Calculated properties

Cu(111) substrate under thermal ALD of Cu (Cu(hfac)(cod) dose, then Si2H6), doses: 10 Pa for 2 s then 100 Pa for 10 s, with 5 s purges, cod: 1,5-cyclooctadiene, hfac: hexafluoroacetylacetonate
functional: a mean-field microkinetic model on optB88-vdW//rev-vdW-DF2 (worse than guessing on published processes)
remark: this model missed its lab check; the precursor already loosens a ligand as it lands; the model has no sink for the precursor's carbon, so any that stays limits growth; no growth of Cu, with solid C favoured; that may be false, as this functional puts deposition too far uphill; not yet steady
net number of Cu atoms deposited per unit area per cycle at 200 °C: 0.087 atoms/nm²